First-principles data

When SnAlLi$_{5}$Ag (space group R3m, no. 160) is calculated with PBE+D3(BJ), the calculated band gap E$_{g}$ is 0.00 eV.